Simulation summary

compound  symmetry  system  functional  remark  result
F-43m phase of InP with Mg-for-In substitution at 6.25% of the In positions (doping level 1.2×10²¹ cm⁻³)  -  neutral dopants in a periodic supercell, lattice constants fixed at the undoped r2SCAN+rVV10 values, without SOC  DFT (r2SCAN)  not checked against measurements  shift of the valence band edge on doping (aligned at the host's cores) 0.050 eV; spectral weight kept by the valence band edge 99 %; share of the valence band edge on Mg 0.5 %; shift of the conduction band edge on doping (aligned at the host's cores) 0.166 eV; spectral weight kept by the conduction band edge 97 %; share of the conduction band edge on Mg 0.5 %
HI/cubic TaN(100) adsorption system (bare surface, distorted)  -  intact molecule, surface coverage 0.65 nm^-2  r2SCAN+rVV10  the thin slab distorts; the surface is metastable, as it has a lower form; at best metastable, as a reacted form is lower in r2SCAN+rVV10  shortest bond from adsorbate I to surface Ta 3.03 Å; largest change in I-H bond length on adsorption 0.025 Å
α-cristobalite SiO2(101) with 4.9 Q³ silanols/nm²  -  surface O atom (bonded to H and Si, and to Al of the adsorbate; donating an H bond to O; 0.1 Å below the adsorbate-free surface's top heavy atom) beside intact adsorbed Al(iBu)3, surface coverage 0.61 nm⁻²  r2SCAN on r2SCAN+rVV10 geometries  -  Bader charge of O (ground state) -1.55 e; Bader charge of O (with the core hole, counting its charge) -1.09 e
InGaZnO4  P2/m  Sb_Ga defect, Ga/Zn row ordering, q = +2  DFT (r2SCAN)  such values missed their lab check, which had only other elements  initial-state Ga 2p binding-energy shift from the perfect crystal (one atom 3.2 Å from the defect's centre) 1.06 eV; initial-state Zn 2p binding-energy shift from the perfect crystal (mean over 2 atoms 3.3 Å from the defect's centre) 1.04 eV; initial-state Ga 2p binding-energy shift from the perfect crystal (mean over 2 atoms 3.4 Å from the defect's centre) 0.81 eV; initial-state Zn 2p binding-energy shift from the perfect crystal (mean over 4 atoms 3.4 Å from the defect's centre) 0.77 eV; initial-state In 3d binding-energy shift from the perfect crystal (one atom 3.7 Å from the defect's centre) 0.65 eV
β-Si3N4(0001) with 6.0 NH2 and 6.0 NH per nm²  -  reaction N-H* + N-SiH(NMe2)2* → (N)2SiH(NMe2)* + HNMe2 (later ligand exchange; following N-H* + SiH(NMe2)3 → N-SiH(NMe2)2* + HNMe2; the grafted Si is bonded to one NH of the surface), 1.50 nm² cell  HSE06-D3(BJ)//r2SCAN+rVV10  r2SCAN+rVV10 missed its lab check on barriers; a lower path may exist; may be largely strain  activation barrier 2.41 eV; reverse barrier (from an intermediate) 1.38 eV; overall barrier (largest rise from any state to a later one, desorption included) 2.41 eV
H-terminated Si(110) except at the reaction site  -  reaction CH3* + H* → CH4(g) (recombinative desorption) at two top atoms that surface each other across a trough (Si-CH3 and Si-H), periodic surface cell, 1.25 nm²  HSE06-D3(BJ)//r2SCAN+rVV10  not checked against measurements  reaction energy (to the separated products) 2.00 eV; reaction energy (to the adsorbed products, before desorption) 1.87 eV; desorption energy of the gaseous product 0.13 eV
fifth transition state in the aqueous cleavage of the Si-N bond of Si(NH2)3-N(CH3)SiH3 (a cluster model of SiCN) by water (helped by H3PO4)  -  3 further explicit waters, etchant at 1 mol/L, associative path; at this point: 2 H transfers  B3LYP-D4/C-PCM  -  Si-N distance (bond to the leaving group) 1.792 Å; magnitude of the imaginary frequency 840 cm-1
H_i near the Al2O3/GaN(0001) interface  -  depth 5.1 Å in GaN from interface 2 (N-polar (000-1) GaN/Al2O3), q = +1: bonded to 1 N, q = -1: bonded to 3 Ga  HISS  one site in one model; shallow levels aren't counted  stable charge with the Fermi level at the VBM of GaN 1 e; stable charge with the Fermi level at the CBM of GaN -1 e
neutral He atom interacting with a neutral Li atom in vacuum  -  lowest electronic state found, relative to the separated-atom limit  scalar-relativistic ωB97M-V  not checked against measurements  interaction energy (0.05 Å apart) 1366.8 eV; interaction energy (0.07 Å apart) 890.9 eV; interaction energy (0.1 Å apart) 548.2 eV; interaction energy (0.125 Å apart) 397.5 eV; interaction energy (0.15 Å apart) 303.0 eV; interaction energy (0.2 Å apart) 195.1 eV
CHC/CoSi2(110), Co/Si-terminated surface  -  cell cross-section 1.21 nm^2  r2SCAN+rVV10//rev-vdW-DF2  not checked against measurements  mean formation energy per adsorbate (0.8 per nm², against CH4(g) and H2(g)) 3.26 eV; mean formation energy per adsorbate (3.3 per nm², against CH4(g) and H2(g)) 3.32 eV; mean formation energy per adsorbate (4.9 per nm², against CH4(g) and H2(g)) 3.44 eV; mean formation energy per adsorbate (6.6 per nm², against CH4(g) and H2(g)) 3.59 eV
bare (110) face of NiAl  -  N atom (bonded to 2 C and Sn) of intact adsorbed Sn(NMe2)4, surface coverage 1.08 nm⁻²  r2SCAN on r2SCAN+rVV10 geometries  partly dissociated, with a bond stretched by over 18%  Bader charge of N (ground state) -1.30 e
bixbyite In2O3  Ia-3  Fe migration by the interstitial mechanism, path: the lowest for long-range travel, charge +2  DFT-PBEsol  a rival form or path lies close; not checked against measurements  migration volume (positive if pressure raises the barrier) 4.6 Å³
amorphous AlF3  -  reaction Al* + 3 F* + SiH4(g) → Al vacancy + AlHF2(g) + SiH3F(g) at a top Al atom (originally bonded to 5 F), 1.39 nm² cell  HSE06-D3(BJ)//r2SCAN+rVV10  r2SCAN+rVV10 missed its lab check on which materials etch; one site of one small amorphous model  overall reaction energy per atom removed 4.37 eV
CH2CH2CH2CH2CHCH ring adsorbed on W(110)  -  -  rev-vdW-DF2  -  shortest bond from adsorbate C to surface W 2.19 Å; shortest bond from adsorbate H to surface W 1.96 Å; longest C-H bond length within the adsorbate 1.18 Å; longest C-C bond length within the adsorbate 1.54 Å
Zr in place of Al at the 180° domain wall on (10-10) in wurtzite AlN  -  the zigzag inversion boundary IDB*, charge +1, one defect per 93 Å² of wall  HSE06 on r2SCAN+rVV10 geometries  not checked against measurements; uncorrected for its images' field, which can attract the wall  binding energy to the wall (positive if they attract) 0.028 eV; size of its energy difference between the two domains 0.000 eV
gas-phase oxidative addition Ir(C2H4)(acac) + H2O → IrH(C2H4)(acac)(OH)  -  acac: acetylacetonate  PBE0-D3(BJ)//ωB97X-D3(BJ)  the same calculation in ωB97M-V missed its lab check on activation energies  activation enthalpy at 298 K (from separated reactants, singlet path) -50.7 kJ/mol
CH3CH(CH3)CH3* → CH3C(CH3)CH3* + H* on the Al-terminated RuAl(100) surface  -  -  rev-vdW-DF2  this method missed its lab check  activation barrier from the adsorbed reactant 1.56 eV; energy of the transition state relative to the gas-phase reactant 1.19 eV
amorphous In-Ga-Zn oxide (In:Ga:Zn = 5:1:3)  -  In atom (bonded to 6 O; 2.58 Å from the defect) at an O vacancy (charge 0; the missing O was bonded to 4 In; nearest metals In at 1.7 Å, In at 1.9 Å, In at 2.1 Å, In at 2.6 Å and Zn at 3.2 Å)  LAK on r2SCAN geometries  such values missed their lab check, which had only other elements; a learned potential made the glass; it may ionize in a larger cell  quadrupole coupling C_Q of ¹¹⁵In 160 MHz
bare Rh(111)  -  surface Rh atom (bonded to 9 Rh, and to Cl of the adsorbate; level with the adsorbate-free surface's top heavy atom; one of 3 alike) beside reacted SiCl2 (split into ClSi (on Rh) and Cl (on Rh)), coverage 1.01 per nm²  PBEsol ΔSCF on r2SCAN+rVV10 geometries  its lab check passed, but had no case like this; other products may be lower  core-level Rh 3d5/2 binding energy (from the Fermi level, calibrated to one measured line) 306.91 eV; core-level Rh 3d5/2 binding-energy shift (relative to the substrate's own line) -0.31 eV
gaseous CoOF⁺  -  quartet, cation of: fluorooxocobalt  PBE0-D3(BJ)//ωB97X-D3(BJ)  a ground state's spin is unsure  electronic energy of the sextet relative to the quartet 0.05 eV
e + IrCl3Br → Cl + IrCl2Br+ + 2e (dissociative ionization, gas phase)  -  -  ωB97M-V//ωB97X-D3(BJ)  not checked against measurements; a ground state's spin is unsure  thermochemical threshold energy at 0 K 11.65 eV
free-standing HfO2 slab (parent phase: monoclinic P21/c, orientation: (111), cation layers: 2)  -  lattice relaxed parallel to the surface, original as-cut areas, both faces bare  r2SCAN+rVV10  not checked against measurements; the film left that phase as it relaxed, and what it became depends on the search  lower principal in-plane strain from the bulk's lattice (positive if tensile) -14.32 %; higher principal in-plane strain from the bulk's lattice (positive if tensile) -5.06 %; energy gained by relaxing the in-plane lattice 397.9 meV per cation
dissociation of aqueous [In(CH3N5)(OH)(H2O)4]²⁺ into [In(CH3N5)(OH)2(H2O)3]⁺ and H⁺  -  ligand, in any protonation state: 5-aminotetrazolate  PBE0-D3(BJ)/SMD//B3LYP-D4 with no outer waters and a literature proton hydration energy  the same calculation in ωB97M-V/SMD missed its lab check; the method's mean absolute error on like measurements is 4.1 log units  pKa at 25 °C 5.2
bare α-MoO3(010)  -  ligand transfer O* + Hacac → O-H* + acac*, which hands acac to a top Mo atom (originally bonded to 6 O), 1.29 nm² cell  transition-state theory on HSE06-D3(BJ)//r2SCAN+rVV10  not checked against measurements; the slab may be too thin  log10 of the rate constant of crossing the barrier in s⁻¹ (from the adsorbed state, 150 °C) -0.9; log10 of the rate constant of crossing the barrier in s⁻¹ (from the adsorbed state, 250 °C) 1.7; log10 of the rate constant of crossing the barrier in s⁻¹ (from the adsorbed state, 350 °C) 3.4